{"formula": "Σ5 (310)[001] symmetric tilt grain boundary in CsCl-type RhAl", "xc": "DFT (PBEsol)", "remark": "not checked against measurements", "work of separation, W_sep [J/m2]": 3.72}